Simulation summary

non-crystalline In–Ga–Zn oxide with [In]:[Ga]:[Zn] = 3:1:1, In atom (with a share of the trapped electrons; neighbours O at 2.09, 2.15 and 2.17 Å; nearest metal Zn at 2.60 Å; 4.52 Å from the defect) at interstitial H (charge -1; as a hydroxyl; nearest metals Zn at 2.4 Å, In at 2.6 Å, Ga at 2.6 Å, In at 2.7 Å and In at 2.9 Å) / r2SCAN (remark: such values missed their lab check, which had only other elements; a learned potential made the glass; metals trap two of the electrons, and in HSE06 such forms are almost never as stable as charge +1; includes a lasting rearrangement of the glass) / QCC C_Q for In-115 -275 MHz / EFG asymmetry parameter η 0.73
amorphous In-Ga oxide (In:Ga = 1:2), In atom (bonded to 6 O at 2.09 to 2.35 Å), defect-free, quenched sample 3 / HSE06 on r2SCAN geometries (remark: such values missed their lab check, which had only other elements; a learned potential made the glass) / QCC C_Q for In-115 -173 MHz
a-InGaZnO4, In atom (bonded to 5 O and 1 H; to 6 O without the defect; 1.83 Å from the defect) at an O vacancy holding one H (charge -1; as H on metal; the missing O was bonded to 3 In and 1 Zn; nearest metals In at 2.1 Å, In at 2.1 Å, In at 2.4 Å, Zn at 2.4 Å and Zn at 3.0 Å) / LAK on r2SCAN geometries (remark: such values missed their lab check, which had only other elements; a learned potential made the glass; it may ionize in a larger cell; metals trap two of the electrons, and in HSE06 such forms are almost never as stable as charge +1) / QCC C_Q for In-115 -281 MHz
amorphous In-Ga-Zn oxide (In:Ga:Zn = 3:2:1), In atom (bonded to 6 O; to 5 O without the defect; 2.60 Å from the defect) at interstitial H (charge +1; as a hydroxyl; nearest metals In at 2.6 Å, In at 2.7 Å, In at 2.7 Å, Ga at 2.8 Å and In at 3.0 Å) / HSE06 on r2SCAN geometries (remark: such values missed their lab check, which had only other elements; a learned potential made the glass) / QCC C_Q for In-115 -276 MHz
amorphous indium-gallium oxide (2:1 In:Ga), In atom (bonded to 5 O; 3.95 Å from the defect) at interstitial H (charge +1; as a hydroxyl; nearest metals In at 2.4 Å, In at 2.4 Å, In at 2.7 Å, Ga at 2.7 Å and Ga at 2.9 Å) / LAK on r2SCAN geometries (remark: such values missed their lab check, which had only other elements; a learned potential made the glass; the sign means little, as η is near 1) / QCC C_Q for In-115 191 MHz
amorphous In2O3, In atom (bonded to 6 O at 2.14 to 2.24 Å), defect-free, quenched sample 7 / r2SCAN (remark: such values missed their lab check, which had only other elements; a learned potential made the glass) / QCC C_Q for In-115 119 MHz / EFG asymmetry parameter η 0.86
amorphous In-Ga-Zn oxide (In:Ga:Zn = 4:1:1), In atom (bonded to 5 O and 1 H; to 6 O without the defect; 2.19 Å from the defect) at an O vacancy holding one H (charge +1; as H on metal; the missing O was bonded to 3 In; nearest metals In at 2.1 Å, In at 2.3 Å, In at 2.5 Å, In at 3.1 Å and In at 3.2 Å) / HSE06 on r2SCAN geometries (remark: such values missed their lab check, which had only other elements; a learned potential made the glass) / QCC C_Q for In-115 -415 MHz
non-crystalline In–Ga–Zn oxide with [In]:[Ga]:[Zn] = 5:1:6, In atom (bonded to 5 O at 2.07 to 2.14 Å), defect-free quenched configuration #5 / HSE06 on r2SCAN geometries (remark: such values missed their lab check, which had only other elements; a learned potential made the glass) / QCC C_Q for In-115 170 MHz
non-crystalline In–Ga–Zn oxide with [In]:[Ga]:[Zn] = 1:3:6, In atom (bonded to 5 O at 2.05 to 2.24 Å), defect-free quenched configuration #6 / HSE06 on r2SCAN geometries (remark: such values missed their lab check, which had only other elements; a learned potential made the glass) / QCC C_Q for In-115 -160 MHz
non-crystalline In–Ga–Zn oxide with [In]:[Ga]:[Zn] = 10:1:1, In atom (bonded to 5 O at 2.03 to 2.32 Å), defect-free quenched configuration #5 / r2SCAN (remark: such values missed their lab check, which had only other elements; a learned potential made the glass) / QCC C_Q for In-115 316 MHz / EFG asymmetry parameter η 0.43
amorphous indium-gallium oxide (3:1 In:Ga), In atom (bonded to 4 O and 1 H; to 5 O without the defect; 1.93 Å from the defect) at an O vacancy with one H 3.7 Å away (charge -1; as H on metal; the missing O was bonded to 2 In and 1 Ga; the metals nearest to the vacant site are In at 2.0 Å, In at 2.0 Å, In at 3.4 Å, In at 3.4 Å and In at 3.5 Å) / r2SCAN (remark: such values missed their lab check, which had only other elements; a learned potential made the glass; metals trap two of the electrons, and in HSE06 such forms are almost never as stable as charge +1) / QCC C_Q for In-115 -110 MHz / EFG asymmetry parameter η 0.22
amorphous indium-gallium oxide (1:5 In:Ga), In atom (neighbours O at 2.03, 2.07, 2.08, 2.14 and 2.32 Å; nearest metal Ga at 2.99 Å; 2.76 Å from the defect) at interstitial H (charge +1; as a hydroxyl; nearest metals Ga at 2.5 Å, Ga at 2.6 Å, In at 2.8 Å, Ga at 2.8 Å and In at 2.9 Å) / LAK on r2SCAN geometries (remark: such values missed their lab check, which had only other elements; a learned potential made the glass; the sign means little, as η is near 1) / QCC C_Q for In-115 264 MHz / EFG asymmetry parameter η 0.89
amorphous indium-zinc oxide (5:1 In:Zn), In atom (bonded to 6 O; 3.91 Å from the defect) at an O vacancy (charge 0; the missing O was bonded to 3 In; nearest metals In at 1.8 Å, In at 1.9 Å, In at 2.4 Å, Zn at 3.0 Å and In at 3.8 Å) / HSE06 on r2SCAN geometries (remark: such values missed their lab check, which had only other elements; a learned potential made the glass) / QCC C_Q for In-115 337 MHz
non-crystalline In–Ga–Zn oxide with [In]:[Ga]:[Zn] = 1:1:4, In atom (bonded to 5 O; 2.74 Å from the defect) at an O vacancy holding two H (charge +2; as one H on metal and a hydroxyl; the missing O was bonded to 1 In, 1 Ga and 2 Zn; nearest metals Ga at 1.9 Å, Zn at 2.0 Å, In at 2.6 Å, Ga at 3.3 Å and Zn at 3.5 Å) / LAK on r2SCAN geometries (remark: such values missed their lab check, which had only other elements; a learned potential made the glass; the structure isn't a minimum in HSE06) / QCC C_Q for In-115 274 MHz
amorphous indium-gallium oxide (1:1 In:Ga), In atom (bonded to 6 O; 3.18 Å from the defect) at interstitial H (charge -1; as H on metal; nearest metals In at 1.8 Å, In at 2.1 Å, Ga at 2.7 Å, In at 3.2 Å and Ga at 3.4 Å) / r2SCAN (remark: such values missed their lab check, which had only other elements; a learned potential made the glass; usually not the lowest form at this charge; includes a lasting rearrangement of the glass) / QCC C_Q for In-115 209 MHz / EFG asymmetry parameter η 0.59
amorphous In-Ga-Zn oxide (In:Ga:Zn = 2:1:3), In atom (bonded to 4 O; 3.59 Å from the defect) at an O vacancy holding one H (charge +1; as H on metal; the missing O was bonded to 3 In; nearest metals In at 2.1 Å, In at 2.2 Å, In at 2.6 Å, Ga at 2.7 Å and Ga at 3.2 Å) / LAK on r2SCAN geometries (remark: such values missed their lab check, which had only other elements; a learned potential made the glass) / QCC C_Q for In-115 -130 MHz
non-crystalline In–Ga–Zn oxide with [In]:[Ga]:[Zn] = 1:1:2, In atom (bonded to 6 O at 2.12 to 2.36 Å), defect-free quenched configuration #8 / r2SCAN (remark: such values missed their lab check, which had only other elements; a learned potential made the glass; the sign means little, as η is near 1) / QCC C_Q for In-115 -159 MHz / EFG asymmetry parameter η 0.92
non-crystalline In–Ga–Zn oxide with [In]:[Ga]:[Zn] = 3:1:2, In atom (bonded to 5 O; 3.07 Å from the defect) at an O vacancy holding one H (charge -1; as H on metal; the missing O was bonded to 1 In and 3 Zn; nearest metals Zn at 1.7 Å, Zn at 1.9 Å, In at 2.0 Å, Zn at 2.1 Å and Zn at 3.3 Å) / r2SCAN (remark: such values missed their lab check, which had only other elements; a learned potential made the glass; it may ionize in a larger cell; metals trap two of the electrons, and in HSE06 such forms are almost never as stable as charge +1) / QCC C_Q for In-115 152 MHz / EFG asymmetry parameter η 0.67
non-crystalline In–Ga–Zn oxide with [In]:[Ga]:[Zn] = 1:4:1, In atom (with a share of the trapped electrons; neighbours O at 2.08, 2.12, 2.18, 2.54 and 2.60 Å; nearest metal Ga at 3.01 Å; 1.94 Å from the defect) at an O vacancy (charge 0; the missing O was bonded to 1 In and 2 Ga; nearest metals Ga at 1.3 Å, In at 1.9 Å, Ga at 2.0 Å, Zn at 3.3 Å and Ga at 3.4 Å) / HSE06 on r2SCAN geometries (remark: such values missed their lab check, which had only other elements; a learned potential made the glass) / QCC C_Q for In-115 -168 MHz / EFG asymmetry parameter η 0.80
amorphous indium-zinc oxide (1:2 In:Zn), In atom (bonded to 5 O; 3.13 Å from the defect) at interstitial H (charge -1; as a hydroxyl; nearest metals Zn at 2.4 Å, Zn at 2.5 Å, Zn at 2.5 Å, Zn at 2.5 Å and In at 3.1 Å) / LAK on r2SCAN geometries (remark: such values missed their lab check, which had only other elements; a learned potential made the glass; it may ionize in a larger cell; metals trap two of the electrons, and in HSE06 such forms are almost never as stable as charge +1; includes a lasting rearrangement of the glass; the sign means little, as η is near 1) / QCC C_Q for In-115 189 MHz
non-crystalline In–Ga–Zn oxide with [In]:[Ga]:[Zn] = 1:3:2, In atom (bonded to 5 O; 3.36 Å from the defect) at interstitial H (charge +1; as a hydroxyl; nearest metals Ga at 2.4 Å, Ga at 2.5 Å, Ga at 2.5 Å, Zn at 2.6 Å and In at 3.1 Å) / r2SCAN (remark: such values missed their lab check, which had only other elements; a learned potential made the glass) / QCC C_Q for In-115 290 MHz / EFG asymmetry parameter η 0.31
amorphous In-Zn oxide (In:Zn = 2:1), In atom (bonded to 5 O; 3.99 Å from the defect) at interstitial H (charge +1; as a hydroxyl; nearest metals Zn at 2.4 Å, In at 2.5 Å, In at 2.6 Å, In at 2.7 Å and Zn at 2.8 Å) / r2SCAN (remark: such values missed their lab check, which had only other elements; a learned potential made the glass; the sign means little, as η is near 1) / QCC C_Q for In-115 152 MHz / EFG asymmetry parameter η 0.99